Calculated properties

Task: estimate the DFT (LDA) result for alpha-gallium oxide (uniaxial [1-100] strain of +0.75%).
Answer: energy relative to the unstrained cell 0.481 meV/atom and uniaxial stress, positive in tension 2.124 GPa

Q: What does revPBE give for WSe3 (P-421m)?
A: The volume is 44 Å³ per atom.

Task: estimate the DFT (r2SCAN) result for Si5C3Ge2 (Imm2) (uniaxial [001] strain of +3%).
Answer: density of states within about 0.2 eV of the Fermi level 0.142 states/eV per atom

Task: estimate the DFT-PBE result for LaYAl2O6 (R32) (under biaxial strain of +1% in the (0001) plane).
Answer: lattice constant a 5.416 Å, lattice constant c 12.94 Å, density 5.725 g/cm³, mean distance to the nearest neighbour 2.015 Å, shortest distance from La to its first shell of neighbours 2.417 Å and longest distance from La to its first shell of neighbours 2.417 Å

Task: estimate the DFT-PBE result for Ga3As2Sb (P3m1) (-1% biaxial strain in the (0001) plane).
Answer: lattice constant a 4.139 Å, lattice constant c 20.57 Å, density 5.231 g/cm³, mean distance to the nearest neighbour 2.511 Å, shortest distance from Sb to its first shell of neighbours 2.599 Å and longest distance from Sb to its first shell of neighbours 2.684 Å

Q: What does DFT (LDA) give for Ti3VSi8 (Amm2)?
A: The energy of formation is -0.6 eV per atom.

Task: estimate the DFT-PBEsol result for Ba2ZrTiO6 (Fm-3m).
Answer: volume 13 Å³ per atom

Measurements on CdTe (F-43m) find an electron mass of 0.11 m_e (298 K).
Task: estimate the AM05 result for zinc-blende CdTe (F-43m).
Answer: mean electron mass 0.06 electron masses

When unstrained AlP (zinc blende, F-43m) is measured, the band gap is 2.43 eV (298 K).
Task: estimate the TASK result for cubic aluminum phosphide (in the unit cell of GaP).
Answer: calculated band gap 2.5 eV

Q: What does DFT-PBE give for Zr2CSi (Pmmn)?
A: The energy of formation is -0.7 eV per atom.

Task: estimate the PET-OMAD-S (machine-learned potential) result for YScGa2N4 (Cm).
Answer: energy of formation -1.0 eV per atom

Q: What does DFT-PBEsol give for NbTaMo2 (Fm-3m) (under biaxial strain of -3% in the (001) plane)?
A: The density of states within about 0.2 eV of the Fermi level is 0.561 states/eV per atom, the energy relative to the unstrained cell is 43.27 meV/atom and the mean in-plane stress, positive in tension is -14.23 GPa.